Crystal	Space group	System	Functional	Remark	Result
T′-La$_2$CuO$_4$	-	-	vdW-DF2	-	density of states within about 0.2 eV of the Fermi energy 0.290 states/eV per atom
Ga$_3$Al$_4$P$_6$Sb	R3m	-	DFT (PBEsol)	-	volume 21.4 Å³ per atom
MnFeInGa intermetallic	Pmmm	-2% (010) biaxial strain	LAK	-	density of states within about 0.2 eV of the Fermi energy 0.340 states/eV per atom; ⟨v$_F$⟩ 6.835 10⁵ m/s; spin polarization near E$_F$ -14.16 %; maximum local spin moment 3.636 μ_B
Ta$_3$Mn$_3$Ir$_3$Al$_2$Tl	Imm2	-1.5% (001) biaxial strain	r2SCAN meta-GGA	without LO-TO splitting	highest-frequency Γ mode without LO–TO splitting 338 cm^-1